Relaxed structures from a DFT study of interstitial H near the interface of Si3N4 on Si(111)

They can include metastable forms and reference structures, such as a clean host or a free molecule. Learned potentials proposed many of the starting structures, and made any amorphous part.

A periodic cell (H26N83Si172, net moment 1 μB), relaxed in r2SCAN:
281
Lattice="11.5491 0 0 0 13.3358 0 -0.9832 0.6514 26.3475" pbc="T T T"
Si 1.613 3.394 0.496
Si 7.429 6.51 0.451
Si 11.141 6.684 0.458
Si 3.616 6.926 0.563
Si 11.224 0.315 0.732
Si 5.276 3.604 0.702
Si 1.79 10.188 0.653
Si 5.689 10.218 0.711
Si 3.493 0.193 0.774
Si 9.313 10.248 0.915
Si 9.343 3.39 1
Si 7.493 0.19 1.145
Si 1.642 5.697 1.183
Si 11.308 9.003 1.221
Si 7.474 8.859 1.385
Si 3.693 9.101 1.441
Si 5.444 5.765 1.526
Si 1.575 12.4 1.493
Si 5.468 12.415 1.549
Si 3.485 2.39 1.575
Si 7.259 2.482 1.606
Si 9.323 5.671 1.592
Si 11.325 2.416 1.719
Si 9.433 12.426 1.806
Si 1.662 5.721 3.668
Si 11.275 9.025 3.672
Si 7.455 8.997 3.788
Si 3.693 9.07 3.791
Si 3.549 2.409 3.918
Si 7.385 2.432 3.944
Si 9.348 5.716 3.929
Si 5.515 5.753 3.888
Si 1.632 12.391 3.863
Si 5.488 12.435 3.891
Si 11.31 2.393 4.026
Si 9.424 12.41 4.086
Si 3.557 4.646 4.638
Si 9.392 7.947 4.622
Si 1.703 8.047 4.596
Si 3.586 11.278 4.605
Si 7.422 11.265 4.602
Si 1.669 1.258 4.746
Si 5.483 1.309 4.714
Si 7.416 4.631 4.717
Si 11.32 4.645 4.656
Si 5.546 7.955 4.679
Si 11.32 11.209 4.675
Si 9.328 1.321 4.75
H 1.569 9.587 5.148
Si -0.255 4.603 7.022
Si 3.592 4.595 7.025
Si 1.706 7.886 6.995
Si 9.385 7.941 6.989
Si 5.522 7.954 7.034
Si -0.229 11.257 7.019
Si 3.592 11.263 6.953
Si 7.415 11.275 6.977
Si 1.68 1.266 7.091
Si 5.513 1.284 7.062
Si 9.34 1.28 7.098
Si 7.445 4.615 7.059
Si 1.693 10.132 7.736
Si 9.354 10.174 7.716
Si -0.24 6.813 7.776
Si 3.623 6.792 7.826
Si 7.442 6.839 7.797
Si 5.501 10.184 7.803
Si -0.261 13.502 7.84
Si 3.61 13.46 7.8
Si 1.656 3.506 7.852
Si 5.533 3.507 7.865
Si 9.359 3.494 7.869
Si 7.407 13.485 7.868
Si 9.354 10.174 10.038
Si -0.23 6.813 10.12
Si 7.422 6.827 10.147
Si 1.694 10.184 10.055
Si 3.634 13.459 10.134
Si 1.648 3.515 10.228
Si 9.348 3.476 10.246
Si 3.636 6.78 10.189
Si 5.5 10.185 10.167
Si -0.254 13.545 10.212
Si 5.571 3.508 10.252
Si 7.402 13.481 10.263
Si -0.248 9.075 10.72
Si 3.613 2.355 10.834
Si 3.561 9.023 10.844
Si 7.448 9.063 10.845
Si 9.357 5.735 10.881
Si 1.695 12.396 10.886
Si 9.374 12.362 10.886
Si 1.687 5.75 11.017
Si -0.278 2.438 11.119
Si 5.558 5.719 11.121
Si 5.476 12.358 11.119
Si 7.447 2.345 11.169
Si -0.274 9.079 13.007
Si 3.605 2.349 13.129
Si 9.357 5.805 13.199
Si 3.482 9.044 13.156
Si 7.401 9.08 13.163
Si 9.384 12.342 13.208
Si 1.674 12.452 13.22
Si 1.778 5.804 13.405
Si 7.471 2.306 13.648
Si -0.296 2.57 13.554
Si 5.599 5.732 13.563
Si 5.405 12.316 13.56
Si 9.367 8.047 13.881
Si -0.196 11.252 13.89
Si 1.663 1.364 14.032
Si 5.438 8.088 14.008
Si 7.454 11.245 14.028
Si 3.644 4.477 14.088
Si 1.533 8.061 14.079
Si -0.249 5.034 14.207
Si 3.391 11.122 14.178
Si 9.537 1.065 14.294
Si 5.314 1.211 14.339
Si 7.638 4.657 14.347
H 7.642 11.039 15.498
N 9.682 8.224 15.599
N 5.389 8.693 15.632
N 0.151 11.222 15.63
N 1.946 1.455 15.742
N 3.528 3.877 15.692
H 7.093 2.149 15.791
N -0.54 5.872 15.825
N 1.041 8.431 15.804
N 3.003 10.456 15.82
N 9.853 13.585 15.855
N 8.093 4.814 16.043
H 9.367 9.115 15.976
N 4.772 1.23 16.071
H 6.138 8.345 16.227
Si 3.335 2.241 16.315
Si -0.42 7.616 16.318
Si 1.332 10.107 16.327
H 1.532 0.773 16.383
Si 9.722 5.008 16.641
Si 4.304 9.572 16.631
H -0.3 3.169 16.659
Si -0.579 12.399 16.659
N 7.152 2.251 16.804
N 10.275 3.384 16.842
Si 8.768 13.359 17.192
Si 7.102 3.943 17.263
Si 4.023 4.396 17.278
N 7.046 13.012 17.262
Si 5.943 1.151 17.372
N 5.629 4.622 17.509
H 3.227 7.631 17.513
H 8.191 7.851 17.54
H 3.52 12.432 17.577
H 1.99 5.431 17.671
N 5.223 10.572 17.677
N 9.674 11.906 17.662
N 0.653 13.058 17.733
N 3.659 8.507 17.797
N 3.253 2.874 17.894
N 2.931 5.531 18.037
N 0.999 10.402 18.027
Si 6.617 11.504 18.034
N 10.846 8.155 18.051
H 0.313 0.56 18.201
N 9.589 5.802 18.168
Si 9.645 2.714 18.278
N 9.388 1.04 18.428
Si 9.283 7.427 18.407
N 7.855 10.36 18.53
N 3.225 12.163 18.511
N 8.171 3.608 18.641
Si 1.559 11.94 18.713
H 10.123 5.378 18.919
N 5.134 1.434 19.015
Si 0.093 9.339 19.043
H 0.164 3.507 19.146
Si 9.25 11.214 19.136
Si 4.458 11.157 19.176
Si 4.441 8.376 19.303
N -0.594 2.896 19.422
N 6.134 8.115 19.37
H 7.339 1.07 19.544
Si 3.76 2.552 19.453
N 5.892 12.069 19.48
Si 3.076 5.574 19.747
Si 7.35 9.255 19.68
Si 8.7 0.667 19.94
H 1.646 1.694 19.921
N 8.483 7.776 19.999
N 10.35 10.158 20.008
Si 7.791 4.18 20.172
N 3.714 7.119 20.152
Si 5.588 13.585 20.169
N 4.061 4.156 20.274
N 6.605 5.415 20.286
N 4.133 9.814 20.266
N 8.602 12.329 20.311
N 1.188 9 20.359
N 1.51 11.97 20.447
N 2.439 1.971 20.494
N 1.522 6.108 20.532
Si 6.832 7.013 20.47
Si 2.206 7.685 20.832
H 9.087 7.878 20.822
N 9.285 4.521 20.934
Si 10.381 3.159 20.995
N 9.178 1.816 21.153
N 6.774 3.239 21.232
Si 5.505 4.411 21.221
N 7.206 9.938 21.218
N 4.376 12.96 21.267
Si 1.367 10.49 21.374
N 6.576 0.655 21.567
Si 2.774 12.512 21.623
Si 7.747 11.553 21.713
N 0.336 3.913 21.784
Si 10.217 10.107 21.785
Si 0.662 5.574 21.901
Si 7.616 1.962 21.969
Si 3.774 9.648 22.037
N 6.531 7.358 22.142
Si 2.072 1.957 22.207
N 2.747 10.935 22.34
N 2.736 8.256 22.378
Si 9.427 5.04 22.523
N 10.708 6.212 22.517
Si 6.608 8.978 22.55
N 0.153 10.442 22.519
N 9.126 11.175 22.603
Si 5.495 13.142 22.572
N 9.612 8.703 22.76
N 2.425 13.674 22.773
N 5.183 4.993 22.865
N 6.538 11.896 23.008
H 2.603 5.482 23.107
N 5.084 9.553 23.07
N 0.598 1.92 23.191
N 3.333 2.695 23.243
N 8.052 5.507 23.317
N 1.683 5.886 23.285
N 9.954 3.625 23.413
Si 6.454 6.116 23.386
Si 0.102 3.527 23.49
Si 10.486 7.479 23.648
N 7.817 1.909 23.666
Si 1.977 7.546 23.775
Si 8.911 9.93 23.794
Si 3.301 1.078 24.029
Si 4.39 3.857 23.997
N 4.967 13.915 24.012
N 0.428 8.213 24.136
N 7.294 9.537 24.086
Si 5.95 10.661 24.073
Si 0.203 9.953 24.177
Si 6.361 1.536 24.558
Si 9.125 2.675 24.588
Si 0.588 1.71 24.9
N 5.607 2.996 24.867
N 10.182 10.185 24.906
Si 8.351 5.704 24.999
H 3.914 7.97 24.963
H 2.049 11.192 24.967
N 9.682 6.874 25.123
N 0.638 3.49 25.164
H 6.29 3.672 25.206
N 6.728 6.454 25.15
N 2.969 7.657 25.169
H 4.957 12.269 25.217
H 3.337 5.553 25.319
N 1.148 10.838 25.264
H 10.146 11.125 25.286
N 2.166 0.998 25.384
N 10.351 1.471 25.352
N 3.865 4.69 25.389
N 5.062 11.265 25.375
N 8.535 4.04 25.597
H 7.675 13.336 25.599
H 8.132 11.301 25.829
N 7.075 0.773 25.86

A periodic cell (H26N83Si172, net moment 1 μB), relaxed in r2SCAN:
281
Lattice="11.5491 0 0 0 13.3358 0 -0.9832 0.6514 26.3475" pbc="T T T"
Si 7.428 6.515 0.445
Si 11.138 6.691 0.447
Si 1.613 3.383 0.464
Si 3.621 6.93 0.547
Si 1.783 10.197 0.636
Si 11.221 0.317 0.73
Si 5.273 3.606 0.698
Si 5.69 10.225 0.688
Si 3.49 0.194 0.77
Si 9.296 10.261 0.879
Si 9.345 3.392 0.996
Si 7.49 0.195 1.149
Si 1.646 5.673 1.116
Si 11.286 9.029 1.186
Si 7.469 8.865 1.38
Si 3.7 9.119 1.399
Si 5.444 5.769 1.518
Si 1.571 12.404 1.489
Si 5.464 12.414 1.547
Si 3.483 2.392 1.569
Si 7.259 2.487 1.606
Si 9.323 5.674 1.584
Si 11.327 2.421 1.712
Si 9.431 12.425 1.8
Si 1.673 5.635 3.556
Si 11.267 9.052 3.626
Si 3.681 9.082 3.739
Si 7.448 8.985 3.789
Si 3.558 2.398 3.915
Si 7.387 2.423 3.944
Si 9.352 5.718 3.922
Si 5.515 5.75 3.88
Si 1.629 12.404 3.861
Si 5.482 12.414 3.889
Si 11.306 2.389 4.022
Si 1.69 7.91 4.082
Si 9.428 12.391 4.081
Si 3.563 4.637 4.624
Si 11.322 4.644 4.64
Si 9.402 7.95 4.617
Si 3.563 11.273 4.609
Si 7.42 11.251 4.603
Si 1.671 1.265 4.747
Si 5.484 1.293 4.715
Si 7.419 4.63 4.714
Si 5.518 7.952 4.675
Si 11.339 11.209 4.682
Si 9.333 1.308 4.75
H 1.725 7.81 5.718
Si -0.243 4.615 7.014
Si 3.583 4.609 7.02
Si 9.384 7.948 6.987
Si 5.515 7.96 7.034
Si -0.235 11.268 7.026
Si 3.599 11.274 6.957
Si 7.415 11.281 6.978
Si 1.681 1.272 7.092
Si 5.514 1.295 7.066
Si 9.341 1.287 7.1
Si 7.445 4.623 7.058
Si 1.702 7.918 7.377
Si 9.353 10.177 7.722
Si -0.28 6.804 7.837
Si 7.439 6.846 7.799
Si 1.693 10.202 7.793
Si 5.502 10.188 7.809
Si -0.261 13.512 7.846
Si 3.613 13.471 7.805
Si 1.657 3.512 7.856
Si 5.531 3.52 7.866
Si 9.364 3.506 7.865
Si 3.659 6.781 7.896
Si 7.407 13.493 7.872
Si 9.355 10.177 10.044
Si 1.695 10.206 10.1
Si 3.637 13.465 10.141
Si 1.65 3.517 10.235
Si 9.348 3.476 10.246
Si -0.253 6.802 10.166
Si 3.658 6.767 10.24
Si 7.419 6.829 10.154
Si 5.501 10.187 10.174
Si -0.253 13.551 10.22
Si 5.575 3.513 10.258
Si 7.402 13.482 10.267
Si -0.25 9.075 10.727
Si 3.616 2.36 10.838
Si 7.45 9.064 10.848
Si 9.339 5.725 10.91
Si 3.566 9.023 10.853
Si 1.699 12.419 10.915
Si 9.375 12.365 10.888
Si 1.686 5.748 11.03
Si -0.278 2.442 11.122
Si 5.477 12.36 11.123
Si 7.449 2.345 11.17
Si 5.575 5.712 11.157
Si -0.276 9.081 13.012
Si 3.603 2.351 13.134
Si 9.347 5.802 13.219
Si 3.484 9.047 13.164
Si 7.401 9.081 13.166
Si 9.384 12.343 13.21
Si 1.674 12.464 13.24
Si 1.778 5.802 13.415
Si -0.299 2.574 13.557
Si 5.608 5.729 13.588
Si 5.406 12.318 13.564
Si 7.471 2.307 13.651
Si 9.365 8.048 13.886
Si -0.196 11.254 13.892
Si 1.66 1.372 14.042
Si 5.441 8.087 14.014
Si 7.455 11.246 14.031
Si 3.647 4.479 14.095
Si 1.532 8.061 14.081
Si -0.253 5.034 14.215
Si 3.391 11.125 14.183
Si 9.537 1.066 14.295
Si 5.314 1.213 14.34
Si 7.638 4.656 14.367
H 7.644 11.039 15.5
N 9.683 8.226 15.603
N 5.394 8.699 15.634
N 0.151 11.22 15.632
N 3.53 3.876 15.697
N 1.939 1.465 15.752
H 7.093 2.148 15.793
N -0.54 5.871 15.833
N 1.041 8.429 15.805
N 3.003 10.455 15.823
N 9.853 13.584 15.854
H 9.371 9.117 15.98
N 4.77 1.228 16.072
N 8.097 4.809 16.06
H 6.15 8.362 16.228
Si 3.335 2.242 16.32
Si -0.42 7.615 16.32
Si 1.332 10.106 16.328
H 1.529 0.778 16.39
Si 4.304 9.57 16.632
H -0.294 3.163 16.666
Si 9.727 5.003 16.653
Si -0.58 12.398 16.659
N 7.152 2.246 16.806
N 10.281 3.378 16.847
Si 8.766 13.356 17.19
Si 7.104 3.936 17.271
Si 4.026 4.394 17.282
N 7.044 13.008 17.26
Si 5.942 1.147 17.372
N 5.631 4.616 17.515
H 3.225 7.627 17.51
H 8.195 7.837 17.541
H 3.521 12.428 17.575
H 1.991 5.424 17.671
N 5.222 10.569 17.677
N 9.672 11.902 17.657
N 0.651 13.056 17.733
N 3.658 8.504 17.795
N 3.252 2.874 17.898
N 2.932 5.529 18.037
N 0.999 10.4 18.027
Si 6.616 11.5 18.032
N 10.846 8.151 18.052
H 0.311 0.556 18.204
N 9.596 5.794 18.18
Si 9.647 2.707 18.28
N 9.388 1.034 18.427
Si 9.286 7.419 18.411
N 7.854 10.354 18.525
N 3.225 12.161 18.509
N 8.174 3.599 18.646
Si 1.559 11.938 18.71
H 10.123 5.371 18.937
N 5.133 1.43 19.014
Si 0.093 9.335 19.04
Si 9.249 11.209 19.13
H 0.164 3.5 19.151
Si 4.459 11.155 19.176
Si 4.44 8.372 19.3
N -0.592 2.885 19.425
N 6.133 8.109 19.364
H 7.338 1.065 19.539
Si 3.76 2.547 19.454
N 5.894 12.064 19.479
Si 3.076 5.569 19.747
Si 7.349 9.248 19.674
Si 8.698 0.661 19.938
H 1.641 1.704 19.915
N 8.482 7.772 19.999
N 10.349 10.154 20.002
Si 7.793 4.174 20.174
N 3.714 7.114 20.15
Si 5.588 13.581 20.166
N 4.06 4.151 20.275
N 6.606 5.41 20.284
N 4.134 9.81 20.263
N 8.599 12.323 20.305
N 1.188 8.995 20.355
N 1.51 11.966 20.443
N 2.438 1.962 20.491
N 1.523 6.102 20.533
Si 6.831 7.008 20.466
Si 2.205 7.681 20.828
H 9.083 7.877 20.825
N 9.287 4.516 20.934
Si 10.38 3.15 20.997
N 9.176 1.809 21.152
N 6.775 3.236 21.234
Si 5.505 4.407 21.22
N 7.204 9.931 21.212
N 4.376 12.955 21.262
Si 1.368 10.486 21.368
N 6.574 0.654 21.563
Si 2.774 12.507 21.618
Si 7.746 11.546 21.704
N 0.341 3.905 21.783
Si 10.217 10.103 21.777
Si 0.666 5.567 21.905
Si 7.614 1.957 21.968
Si 3.774 9.644 22.032
N 6.528 7.352 22.138
Si 2.069 1.945 22.203
N 2.747 10.931 22.336
N 2.736 8.254 22.372
Si 9.428 5.035 22.522
N -0.839 6.204 22.518
Si 6.605 8.972 22.543
N 0.152 10.439 22.51
N 9.125 11.169 22.594
Si 5.495 13.138 22.567
N 9.613 8.697 22.75
N 2.429 13.666 22.771
N 5.18 4.988 22.863
N 6.54 11.892 22.998
H 2.608 5.486 23.106
N 5.083 9.55 23.067
N 0.587 1.896 23.175
N 3.327 2.689 23.243
N 8.05 5.502 23.313
N 1.687 5.885 23.286
N 9.951 3.614 23.406
Si 6.452 6.111 23.382
Si 0.098 3.505 23.479
Si 10.487 7.476 23.642
N 7.814 1.903 23.665
Si 1.979 7.546 23.769
Si 8.91 9.923 23.783
Si 3.302 1.071 24.026
Si 4.385 3.854 23.994
N 4.969 13.912 24.007
N 0.429 8.213 24.132
N 7.294 9.531 24.077
Si 5.956 10.659 24.063
Si 0.201 9.953 24.167
Si 6.358 1.535 24.558
Si 9.121 2.669 24.585
Si 0.583 1.687 24.886
N 5.601 2.993 24.865
H 3.918 7.988 24.945
N 10.179 10.184 24.896
H 2.033 11.219 24.946
Si 8.349 5.702 24.995
N 0.641 3.465 25.144
N 6.726 6.452 25.146
N 9.676 6.877 25.114
H 6.282 3.672 25.204
N 2.979 7.66 25.155
N 1.138 10.854 25.247
H 4.984 12.283 25.204
N 10.346 1.46 25.347
H 3.343 5.558 25.311
H 10.141 11.13 25.26
N 2.163 0.983 25.378
N 3.861 4.689 25.385
N 5.076 11.277 25.361
N 8.537 4.037 25.593
H 7.663 13.333 25.602
H 8.094 11.322 25.797
N 7.07 0.776 25.863

A periodic cell (H26N83Si172, charge +1), relaxed in r2SCAN:
281
Lattice="11.5491 0 0 0 13.3358 0 -0.9832 0.6514 26.3475" pbc="T T T"
Si 7.434 6.51 0.444
Si 1.619 3.392 0.487
Si 11.145 6.687 0.457
Si 3.624 6.929 0.556
Si 1.795 10.194 0.644
Si 11.228 0.317 0.728
Si 5.281 3.604 0.694
Si 5.7 10.223 0.702
Si 3.497 0.194 0.769
Si 9.324 10.246 0.915
Si 9.347 3.391 0.998
Si 7.499 0.191 1.141
Si 1.649 5.694 1.165
Si 11.321 9.008 1.229
Si 7.482 8.859 1.375
Si 3.702 9.114 1.419
Si 5.449 5.766 1.517
Si 1.578 12.404 1.487
Si 5.474 12.417 1.54
Si 3.491 2.39 1.567
Si 7.263 2.483 1.599
Si 9.327 5.672 1.587
Si 11.329 2.419 1.713
Si 9.439 12.426 1.797
Si 1.685 5.69 3.651
Si 11.33 9.034 3.701
Si 7.466 8.994 3.778
Si 3.686 9.088 3.769
Si 3.565 2.393 3.909
Si 7.392 2.426 3.935
Si 9.35 5.717 3.921
Si 5.519 5.754 3.877
Si 1.639 12.408 3.856
Si 5.5 12.425 3.878
Si 11.312 2.389 4.021
Si 9.432 12.4 4.075
Si 1.737 7.934 4.438
Si 3.575 4.624 4.623
Si 11.317 4.643 4.638
Si 9.411 7.95 4.609
Si 3.586 11.293 4.599
Si 7.43 11.256 4.597
Si 1.677 1.266 4.744
Si 5.493 1.298 4.709
Si 9.334 1.313 4.745
Si 7.418 4.629 4.709
Si 5.542 7.961 4.661
Si 11.341 11.221 4.675
Si 2.002 8.088 6.791
Si 3.63 11.317 6.942
Si 11.265 4.527 7.002
Si 3.58 4.588 7.006
Si 7.43 4.612 7.05
Si 5.513 7.971 7.015
Si 9.288 7.963 6.971
Si -0.235 11.272 7.01
Si 7.415 11.278 6.97
Si 1.677 1.269 7.088
Si 5.52 1.297 7.056
Si 9.327 1.258 7.092
H 0.613 7.431 7.183
Si 1.722 10.223 7.731
Si 9.353 10.184 7.728
Si 3.646 6.779 7.825
Si 7.392 6.827 7.808
Si 5.504 10.192 7.809
Si -0.264 13.51 7.848
Si 3.62 13.495 7.809
Si 1.653 3.504 7.865
Si 5.523 3.513 7.869
Si 9.321 3.462 7.878
Si 10.982 6.642 7.905
Si 7.397 13.481 7.875
Si 9.342 10.181 10.046
Si 1.7 10.175 10.053
Si 3.633 13.459 10.14
Si 1.641 3.505 10.237
Si -0.249 6.811 10.197
Si 3.622 6.789 10.193
Si 7.399 6.83 10.155
Si 5.498 10.192 10.171
Si -0.259 13.544 10.218
Si 5.564 3.507 10.255
Si 9.339 3.464 10.254
Si 7.396 13.48 10.269
Si -0.256 9.091 10.718
Si 3.609 2.353 10.841
Si 9.321 5.72 10.903
Si 3.566 9.027 10.851
Si 7.441 9.064 10.851
Si 1.692 12.394 10.884
Si 9.368 12.367 10.895
Si 1.688 5.735 11.027
Si -0.284 2.433 11.131
Si 5.54 5.715 11.127
Si 5.472 12.36 11.129
Si 7.437 2.342 11.18
Si -0.274 9.082 13.008
Si 3.602 2.347 13.135
Si 9.345 5.804 13.215
Si 3.479 9.046 13.162
Si 7.396 9.082 13.168
Si 9.38 12.344 13.216
Si 1.673 12.45 13.219
Si 1.775 5.804 13.414
Si -0.3 2.571 13.564
Si 5.59 5.732 13.571
Si 5.403 12.316 13.568
Si 7.465 2.304 13.657
Si 9.364 8.051 13.88
Si -0.198 11.254 13.893
Si 1.661 1.363 14.034
Si 5.435 8.088 14.012
Si 7.452 11.246 14.034
Si 3.64 4.474 14.094
Si 1.53 8.063 14.082
Si -0.255 5.033 14.211
Si 3.389 11.124 14.182
Si 9.534 1.066 14.301
Si 5.311 1.21 14.346
Si 7.628 4.654 14.357
H 7.642 11.034 15.501
N 9.684 8.231 15.593
N 5.389 8.693 15.632
N 0.153 11.223 15.628
N 1.947 1.445 15.742
N 3.521 3.872 15.693
H 7.086 2.148 15.793
N -0.546 5.873 15.821
N 1.039 8.431 15.8
N 3.003 10.454 15.818
N 9.851 13.582 15.854
N 8.089 4.813 16.047
H 9.363 9.116 15.976
N 4.771 1.229 16.072
H 6.137 8.344 16.227
Si 3.333 2.236 16.32
Si -0.423 7.618 16.32
Si 1.332 10.108 16.329
H 1.528 0.768 16.385
Si 9.719 5.006 16.644
Si 4.304 9.571 16.635
H -0.299 3.174 16.666
Si -0.579 12.398 16.663
N 7.151 2.249 16.805
N 10.272 3.381 16.835
Si 8.767 13.356 17.194
Si 7.098 3.94 17.268
Si 4.019 4.394 17.28
N 7.045 13.009 17.26
Si 5.943 1.149 17.377
N 5.625 4.62 17.503
H 3.227 7.628 17.513
H 8.195 7.844 17.536
H 3.522 12.433 17.577
H 1.985 5.426 17.675
N 5.223 10.572 17.676
N 9.674 11.903 17.66
N 0.653 13.058 17.733
N 3.658 8.505 17.796
N 3.25 2.871 17.896
N 2.928 5.529 18.036
N 10.846 8.155 18.048
N 0.998 10.403 18.026
Si 6.617 11.502 18.035
H 0.312 0.559 18.202
N 9.594 5.8 18.169
Si 9.643 2.712 18.274
N 9.389 1.038 18.426
Si 9.284 7.424 18.409
N 7.856 10.358 18.528
N 3.226 12.162 18.51
N 8.171 3.607 18.64
Si 1.56 11.94 18.713
H 10.128 5.375 18.919
N 5.134 1.432 19.015
Si 0.094 9.337 19.043
H 0.165 3.508 19.138
Si 9.251 11.211 19.136
Si 4.459 11.157 19.178
Si 4.442 8.375 19.303
N -0.593 2.897 19.414
N 6.135 8.114 19.367
H 7.341 1.068 19.543
Si 3.759 2.549 19.455
N 5.894 12.067 19.481
Si 3.077 5.572 19.747
Si 7.35 9.254 19.68
Si 8.703 0.665 19.94
H 1.645 1.694 19.92
N 8.483 7.774 19.998
N 10.351 10.155 20.006
Si 7.793 4.179 20.172
N 3.716 7.117 20.151
Si 5.59 13.584 20.17
N 4.062 4.153 20.272
N 6.605 5.413 20.283
N 4.134 9.813 20.265
N 8.604 12.326 20.311
N 1.19 8.999 20.357
N 1.511 11.968 20.446
N 2.44 1.967 20.494
N 1.523 6.106 20.531
Si 6.832 7.012 20.467
Si 2.208 7.684 20.829
H 9.088 7.875 20.821
N 9.287 4.52 20.933
Si 10.384 3.159 20.988
N 9.182 1.816 21.151
N 6.777 3.238 21.231
Si 5.507 4.409 21.218
N 7.21 9.936 21.217
N 4.378 12.959 21.268
Si 1.369 10.488 21.373
N 6.578 0.656 21.567
Si 2.776 12.51 21.622
Si 7.751 11.551 21.712
N 0.337 3.911 21.781
Si 10.219 10.104 21.784
Si 0.665 5.572 21.9
Si 7.619 1.962 21.967
Si 3.776 9.647 22.036
N 6.532 7.356 22.14
Si 2.074 1.953 22.206
N 2.749 10.933 22.34
N 2.737 8.255 22.376
Si 9.431 5.039 22.521
N -0.838 6.21 22.518
Si 6.61 8.976 22.548
N 0.155 10.437 22.518
N 9.13 11.172 22.604
Si 5.498 13.14 22.571
N 9.615 8.7 22.76
N 2.427 13.671 22.774
N 5.186 4.99 22.864
N 6.543 11.895 23.007
H 2.607 5.482 23.102
N 5.086 9.551 23.07
N 0.6 1.918 23.189
N 3.336 2.693 23.243
N 8.055 5.507 23.315
N 1.687 5.882 23.285
N 9.958 3.628 23.417
Si 6.456 6.114 23.381
Si 0.104 3.526 23.486
Si 10.49 7.478 23.647
N 7.819 1.912 23.665
Si 1.98 7.544 23.771
Si 8.913 9.926 23.793
Si 3.306 1.076 24.026
Si 4.393 3.855 23.994
N 4.972 13.913 24.013
N 0.432 8.21 24.14
N 7.296 9.534 24.086
Si 5.955 10.659 24.068
Si 0.204 9.95 24.174
Si 6.364 1.537 24.556
Si 9.127 2.676 24.585
Si 0.592 1.708 24.895
N 5.608 2.996 24.871
N 10.184 10.181 24.911
Si 8.355 5.703 24.994
H 3.919 7.971 24.955
H 2.044 11.205 24.955
N 6.732 6.453 25.149
N 9.684 6.875 25.126
N 0.644 3.487 25.162
H 6.295 3.674 25.199
N 2.975 7.658 25.165
H 4.964 12.272 25.208
H 3.339 5.553 25.314
N 1.148 10.843 25.259
H 10.148 11.126 25.276
N 2.169 0.994 25.383
N 10.354 1.472 25.352
N 3.866 4.691 25.386
N 5.073 11.269 25.372
N 8.538 4.041 25.598
H 7.675 13.333 25.592
H 8.143 11.294 25.829
N 7.082 0.774 25.858
